First-principles data

tetragonal HfPd6Au2 (space group No. 136)
functional: DFT-r2SCAN
reflectance at 450 nm: 50 %
reflectance at 550 nm: 53 %
reflectance at 633 nm: 57 %
reflectance at 650 nm: 57 %

tetragonal HfPdPtZn (space group No. 119)
functional: DFT-r2SCAN
reflectance at 450 nm: 52 %
reflectance at 550 nm: 51 %
reflectance at 633 nm: 52 %
reflectance at 650 nm: 53 %

tetragonal Ca2Ni3RhSb4 (space group No. 115)
functional: DFT-r2SCAN
reflectance at 450 nm: 38 %
reflectance at 550 nm: 42 %
reflectance at 633 nm: 51 %
reflectance at 650 nm: 52 %

orthorhombic Y2CuGe (space group No. 38)
functional: DFT-r2SCAN
reflectance at 450 nm: 37 %
reflectance at 550 nm: 47 %
reflectance at 633 nm: 50 %
reflectance at 650 nm: 50 %

Zr7Ag (space group Fm-3m)
functional: DFT-r2SCAN
reflectance at 450 nm: 53 %
reflectance at 550 nm: 55 %
reflectance at 633 nm: 67 %
reflectance at 650 nm: 69 %

monoclinic La4CoPt (space group No. 15)
functional: DFT-r2SCAN
reflectance at 450 nm: 49 %
reflectance at 550 nm: 49 %
reflectance at 633 nm: 48 %
reflectance at 650 nm: 48 %

Y4In3Al (space group P4/mmm)
functional: DFT-r2SCAN
reflectance at 450 nm: 62 %
reflectance at 550 nm: 60 %
reflectance at 633 nm: 61 %
reflectance at 650 nm: 61 %

tetragonal Ni4Cu (space group No. 87)
functional: DFT-r2SCAN
reflectance at 450 nm: 65 %
reflectance at 550 nm: 69 %
reflectance at 633 nm: 71 %
reflectance at 650 nm: 71 %